According to PBEsol, a single Mo adatom on Cu(100) with Ti in a quarter of its top layer (remark: the same calculation in r2SCAN+rVV10 missed its lab check on metal adatoms; the adatom is metastable, as it's lower once it enters or rearranges the surface; the added element's arrangement is assumed) has an atomic adsorption energy with respect to the isolated atom (negative means binding) of -4.711 eV.
At the r2SCAN+rVV10 level, a single W adatom on Ru(0001) with a quarter monolayer of S (remark: this method missed its lab check on metal adatoms; the added element's arrangement is assumed) shows an atomic adsorption energy with respect to the isolated atom (negative means binding) of -6.569 eV.
At the PBEsol level, a Re adatom on W(110) (remark: the same calculation in r2SCAN+rVV10 missed its lab check on metal adatoms) shows an atomic adsorption energy with respect to the isolated atom (negative means binding) of -7.737 eV.
According to RPBE, a Cr adatom on Mo(110) (remark: the same calculation in r2SCAN+rVV10 missed its lab check on metal adatoms; functionals disagree on its spin) has an atomic adsorption energy with respect to the isolated atom (negative means binding) of -2.689 eV.
At the RPBE level, an Al adatom on Ti(0001) (remark: the same calculation in r2SCAN+rVV10 missed its lab check on metal adatoms) shows an atomic adsorption energy with respect to the isolated atom (negative means binding) of -3.258 eV.
At the r2SCAN+rVV10 level, a Ta adatom on Pt(111) (remark: this method missed its lab check on metal adatoms; the program warned about an electronic state) shows an atomic adsorption energy with respect to the isolated atom (negative means binding) of -8.315 eV.
At the rev-vdW-DF2 level, a single Cu adatom on clean TiN(100) (remark: the same calculation in r2SCAN+rVV10 missed its lab check on metal adatoms; the program warned about an electronic state) shows an atomic adsorption energy with respect to the isolated atom (negative means binding) of -1.740 eV.
At the rev-vdW-DF2 level, a single Mo atom adsorbed on graphene (remark: the same calculation in r2SCAN+rVV10 missed its lab check on metal adatoms; functionals disagree on its spin) shows an atomic adsorption energy with respect to the isolated atom (negative means binding) of -0.482 eV.